First-principles data

Q: What does rev-vdW-DF2 give for a single Cl atom adsorbed on a suspended h-BN monolayer (remark: not checked against measurements)?
A: The binding energy of the free neutral atom to the sheet (positive if bound) is 0.73 eV.

Q: What does LDA on r2SCAN+rVV10 geometries give for a free-standing (110) film of 4 cation layers cut from rutile (P42/mnm) SnO2 (2×1 cell, with 2 × (O replaced by NH) on each face per 43 Å² cell) (remark: not checked against measurements; sensitive to the arrangement of H)?
A: The absolute vacuum-level difference between the two surfaces is 0.00 eV.

Q: What does ωB97M-V/SMD//B3LYP-D4 give for the intermediate in the aqueous oxidation of the Ge-Si bond of GeH2(OH)-SiH3 (a cluster model of SiGe) by peracetic acid (3 further explicit waters, etchant at 1 mol/L, multistep oxidation; at this point: with the bond whole)?
A: The Ge–Si(leaving group) Wiberg bond index is 0.88, the IAO partial charge of the central Ge is 0.54 e and the IAO-derived partial atomic charge on the Si being displaced is 0.60 e.

Q: What does r2SCAN give for the coincidence interface of Mo(110) with N-terminated WC-type TaN(0001) (15:14 surface unit cells, twist angle 0.4°, in-plane strain in TaN of 1.4% and -0.7%) (remark: an idealized interface)?
A: The lowest formation energy of an interfacial Mo vacancy (against bulk Mo) is 1.92 eV and the lowest formation energy of an interfacial Mo interstitial (against bulk Mo) is 1.72 eV.

Task: estimate the r2SCAN on r2SCAN+rVV10 geometries result for a Cl atom (in Cl3HOW; bonded to W; accepting an H bond from O) of the adsorbed product of the step O-WCl4* + H2O → O-WCl3(OH)* + HCl (earlier: WCl5 binds at O-H and loses Cl as HCl) on silanol-terminated SiO2 (α-cristobalite, (101) face) with 4.9 single ≡Si–OH sites per nm² (at a coverage of 0.61/nm²) (remark: the product may have lower forms).
Answer: Cl Bader charge (ground state) -0.60 e, final-state Bader charge of Cl, including the core-hole charge 0.06 e and number of electrons gained by the adsorbate on core-hole formation from Bader analysis, which overestimates the charge transfer 0.15

Q: What does LAK + Landauer transport give for H_i at the (113) twin boundary in TiSi2 (C54) (1.4 solute atoms per nm², with a the shortest axis and c the longest) (remark: the same calculation in r2SCAN missed its lab check on pure metals' clean boundaries; may not be converged)?
A: The added area-specific resistance vs. the undoped boundary is 0.070 fΩ m², the ASR (area-specific resistance) is 1.73 fΩ m², the 1 − T̄ (T̄ = mean electron transmission probability) is 51.1 % and the G/A (Landauer) is 0.2957 ×10¹⁵ S/m².

Task: estimate the HSE06-D3(BJ)//r2SCAN+rVV10 result for the reaction O-H* + Mo(PhEt)2 → O-Mo(PhEt)(PhEt·H)* (Mo(PhEt)2 = bis(ethylbenzene)molybdenum) at a full inhibitor layer of ethanol (bound by EtOH + OH* → C2H5O* + H2O; 5.4 per nm²), less one molecule per cell, on amorphous Al2O3 film surface with an areal OH density of 7.2/nm² (cell footprint 1.11 nm²) (remark: not checked against measurements; a spectator ligand has slipped on or left its metal; an unconfirmed saddle; crowded by its periodic images; one patch of a glass that a learned potential made; the slab has a lower form).
Answer: ΔE‡ (from the adsorbed state) 2.85 eV

Q: What does RPBE//rev-vdW-DF2 give for the reaction Al(C2H5)3Br* + TiBr3* → Al(C2H5)2Br* + Ti(C2H5)Br3* on Al-terminated Al3Ti(110) (remark: the program warned about an electronic state; the barrier may be too low, as DFT didn't follow the whole path; a reactant or product has no intact minimum)?
A: The E_a relative to separately adsorbed reactants is 0.73 eV.

Q: What does ωB97M-V/C-PCM//B3LYP-D4 give for HF2⁻ attack on a Hf(OH)3-OHf(OH)3 cluster representing HfO2 with Hf–O bond rupture in aqueous medium (1 further explicit water, etchant at 1 mol/L, a path on which the metal first binds the new group) (remark: this method missed its lab check; the change with temperature is unreliable; the metal has fewer neighbors than in many solids, so may react far more easily than its film; the metal may hold too few waters; with so few waters the separated reactants lie too high, so the etchant seems too reactive; ωB97M-V's barriers on metals are below measured ones; forms with a further bridge, which can be much lower, were left out)?
A: The log10 of the Eyring rate constant per bond (s⁻¹) at 80 °C and 1 M etchant is 1.6.

Q: What does HSE06 on r2SCAN geometries give for an O atom (bonded to 2 In and 1 Zn; 2.85 Å from the defect) at an O vacancy holding one H (charge +1; as H on metal; the missing O was bonded to 3 In and 1 Zn; nearest metals Zn at 1.8 Å, In at 2.2 Å, In at 2.4 Å, In at 2.6 Å and In at 3.2 Å) in non-crystalline In–Ga–Zn oxide with [In]:[Ga]:[Zn] = 2:1:2 (remark: such values missed their lab check; a learned potential made the glass)?
A: The ¹⁷O quadrupole coupling C_Q (eQV_zz/h) is -3.23 MHz.

Q: What does r2SCAN+rVV10 give for SiF4 adsorbed on unsupported graphene (molecular adsorbate, areal density 0.77 nm⁻²)?
A: The net Bader charge of the adsorbate is -0.02 e and the ΔWF on adsorption is 0.02 eV.

Q: What does LDA give for wurtzite Al0.67Sc0.33N doped with 16.7% B on the cation sites ((0001) film, +3% epitaxial strain, one Al24Sc16B8N48 SQS supercell, single-domain state) (remark: not checked against measurements)?
A: The elastic stiffness constant C11 is 241 GPa, the elastic stiffness constant C12 is 126 GPa, the elastic stiffness constant C13 is 123 GPa, the elastic stiffness constant C33 is 158 GPa and the elastic stiffness constant C44 is 111 GPa.